PBEsol on r2SCAN geometries predicts that Be substituting for Ta in amorphous Ni50Ta50 (mean over sites) (remark: the same calculation in r2SCAN missed its lab check; a learned potential made the glass; some hops differ from the host atom's; only 2 sites gave a value; sites were chosen for an easy hop of the host's atom) has a difference in vacancy-mediated diffusion activation energy from Ta self-diffusion, taken as barrier difference less vacancy binding energy of 0.66 eV.

PBEsol ΔSCF on r2SCAN geometries predicts that a Hf atom (bonded to 6 O at 2.00 to 2.34 Å and 1 Cl at 2.62 Å; bonded to the added Cl; 2.9 Å into the orthorhombic Hf0.5Zr0.5O2 from the electrode's outer plane that the polarization points towards) at interstitial Cl (1.5 Å into the orthorhombic Hf0.5Zr0.5O2 from the electrode's outer plane that the polarization points towards) in a stack of orthorhombic Hf0.5Zr0.5O2 between TiN(111) electrodes with 5.6 more O per nm² (remark: atoms' shifts narrowly missed their lab check; one small model of the interface; the oxide has a head-to-head domain wall; includes a wider rearrangement of the stack; atoms move off their sites; without the defect, a final state screened by an electron from the metal, up to 1 eV under the poorly screened one; a final state screened by an electron from the metal, up to 1 eV under the poorly screened one; the frozen core made Hf's shifts 21% too large in test molecules) has a Hf 4f binding energy shift with respect to the same atom without the defect of -0.05 eV, a Hf 4f chemical shift due to initial-state effects, relative to the same atom in the defect-free system of 0.02 eV and a ΔEB^final(Hf 4f), screening term only, vs. the same atom without the defect of -0.07 eV.